According to DFT (r2SCAN), wurtzite-stannite copper zinc silicon selenide has a hole effective mass along the a axis of 0.33 m_e, a hole effective mass along the c axis of 1.7 m_e and a hole effective mass along the b axis of 2.2 m_e.
According to r²SCAN+rVV10, lead bromochloride (PbBrCl) [#62] has a hole effective mass along the a axis of 1.2 m_e, a hole effective mass along the b axis of 1.5 m_e and a hole effective mass along the c axis of 3.6 m_e.
According to r²SCAN+U, Cs₃CrF₇ [#55] has a hole effective mass along the b axis of 2.2 m_e, a hole effective mass along the a axis of 2.4 m_e and a hole effective mass along the c axis of 42 m_e.
At the r²SCAN+rVV10 level, Tl₃Nd₂YTe₆ [#12] shows a hole effective mass perpendicular to the ab plane of 0.18 m_e, a hole effective mass along the b axis of 0.25 m_e and a hole effective mass along the a axis of 0.25 m_e.
According to r²SCAN+rVV10, Ga₂PoSe₂ [#109] has a hole effective mass in the ab plane of 1.4 m_e and a hole effective mass along the c axis of 1.1 m_e.
According to r²SCAN+rVV10, Li₂NbBr₆ [#148] has a hole effective mass in the ab plane of 3.0 m_e and a hole effective mass along the c axis of 6.2 m_e.
At the r²SCAN+U level, MnSbO₂(PO₄) [#60] shows a hole effective mass along the c axis of 5.0 m_e and a hole effective mass along the a axis of 48 m_e.
At the DFT (r2SCAN) level, KHgF₂ [#6] shows a hole effective mass along the b axis of 0.91 m_e.
According to r²SCAN+U+rVV10, FeMoCl₆ [#163] has a hole effective mass in the ab plane of 10 m_e.
According to DFT (r2SCAN), ytterbium tantalate (YbTaO₄) [#15] has a hole mass 5° off the bc-plane normal of 2.2 m_e, a m_h at 5° to [001] of 5.7 m_e and a hole effective mass along the b axis of 10 m_e.
At the DFT (r2SCAN) level, TiP₂S₆ [#84] shows a hole effective mass in the ab plane of 1.7 m_e and a hole effective mass along the c axis of 0.38 m_e.
According to DFT (r2SCAN), RaBi₂F₁₂ [#1] has an effective mass of holes at an angle of 4° to [1−10] of 9.2 m_e.
According to r²SCAN+rVV10, C₁₅H₁₀N₄ [#2] has a m_h at 12° to [001] of 2.4 m_e, a hole effective mass m_h* at 15° from [010] of 18 m_e and a hole mass 10° off the bc-plane normal of 31 m_e.
According to r²SCAN+U, Ni₃PdO₆ [#146] has a hole effective mass in the ab plane of 1.4 m_e and a hole effective mass along the c axis of 1.9 m_e.
According to r²SCAN+U, CoPO4 [P21/c] has a hole effective mass along the b axis of 5.1 m_e and a m_h* (6° from a) of 22 m_e.
According to DFT (r2SCAN), YTeF [#129] has a hole effective mass in the ab plane of 0.35 m_e and a hole effective mass along the c axis of 12 m_e.
According to DFT (r2SCAN), GeB₃ [#74] has a hole effective mass along the c axis of 0.58 m_e, a hole effective mass along the a axis of 1.2 m_e and a hole effective mass along the b axis of 1.6 m_e.
According to r²SCAN+rVV10, SrZnAsCl [#166] has a hole effective mass in the ab plane of 0.53 m_e.
At the r²SCAN+rVV10 level, ordered Ba₀.₈Sr₀.₂Cl₂ [#87] shows a hole effective mass in the ab plane of 1.5 m_e and a hole effective mass along the c axis of 1.4 m_e.
According to DFT (r2SCAN), KY(TeO3)2 [Pnma] has a hole effective mass along the a axis of 0.99 m_e, a hole effective mass along the c axis of 2.3 m_e and a hole effective mass along the b axis of 4.7 m_e.
According to r²SCAN+rVV10, CsKPH [#156] has a hole effective mass in the ab plane of 2.8 m_e and a hole effective mass along the c axis of 1.4 m_e.
According to DFT (r2SCAN), Bi₂InO₄Cl [#123] has a hole effective mass in the ab plane of 0.92 m_e and a hole effective mass along the c axis of 1.3 m_e.
According to DFT (r2SCAN), Ag₂CuHF₆ [#31] has a hole effective mass along the a axis of 1.5 m_e, a hole effective mass along the c axis of 10 m_e and a hole effective mass along the b axis of 20 m_e.
At the r²SCAN+rVV10 level, ZnC2H6 [P21/c] shows a hole effective mass along the b axis of 1.3 m_e, a m_h at 13° to [001] of 1.3 m_e and a hole mass 13° off the bc-plane normal of 6.3 m_e.
According to DFT (r2SCAN), CaAgRuF6 [P42nm] has a hole effective mass in the ab plane of 12 m_e.
According to DFT (r2SCAN), KZn4(PO4)3 [Pccn] has a hole effective mass along the c axis of 3.5 m_e and a hole effective mass along the a axis of 24 m_e.
At the r²SCAN+rVV10 level, C₁₅H₁₈ClNO [#2] shows a hole effective mass at 4° from the normal to the ac plane of 9.3 m_e and a hole effective mass along the a axis of 16 m_e.
According to r²SCAN+rVV10, C3H6S4 [P21/c] has a hole mass 9° off the bc-plane normal of 2.6 m_e, a hole effective mass along the b axis of 4.4 m_e and a m_h at 9° to [001] of 6.6 m_e.
At the DFT (r2SCAN) level, KRhAs₂O₇ [#2] shows a hole effective mass m_h* at 16° from [010] of 3.0 m_e, a valence-band hole effective mass at an angle of 19° to the reciprocal axis c* of 6.4 m_e and a m_h* (22° from a) of 15 m_e.
At the r²SCAN+U+rVV10 level, TlAgFe₂Br₈ [#12] shows an effective mass of holes at an angle of 15° to [101] of 2.2 m_e, an effective mass of holes at an angle of 22° to [10−1] of 3.4 m_e and a hole effective mass along the b axis of 7.1 m_e.
At the r²SCAN+rVV10 level, C₁₀H₄Cl₄N₂O₂ [#15] shows a hole effective mass along the c axis of 1.4 m_e and a hole effective mass along the b axis of 14 m_e.
According to r²SCAN+rVV10, K₂SrNpBr₈ [#10] has a valence-band hole effective mass at an angle of 18° to the reciprocal axis c* of 13 m_e and a m_h* (18° from a) of 18 m_e.